DFT results

We ran DFT-r2SCAN on Ti4Au2Zn5 (P2/m) and found that its DOS(EF) (with SOC) is 0.57 per eV per atom.

When Sc3CoRu2Sn3 (P-62m) is calculated with DFT-r2SCAN, the DOS(EF) (with SOC) is 0.61 per eV per atom.

We ran DFT-r2SCAN on Ta5GaAlSn (Fmmm) and found that its DOS(EF) (with SOC) is 0.60 per eV per atom.

When yttrium platinum antimonide (Pnma) is calculated with DFT-r2SCAN, the DOS(EF) (with SOC) is 0.22 per eV per atom.

We ran DFT-r2SCAN on CoInSb (F-43m) and found that its DOS(EF) (with SOC) is 0.57 per eV per atom.

When Li4CuAuSb2 (P-4m2) is calculated with DFT-r2SCAN, the DOS(EF) (with SOC) is 0.006 per eV per atom.

We ran DFT-r2SCAN on Rb2Np3IrO12 (R-3m) and found that its DOS(EF) (with SOC) is 0.14 per eV per atom.

We ran DFT-r2SCAN on Ca8Au2Zn (Cm) and found that its DOS(EF) (with SOC) is 0.69 per eV per atom.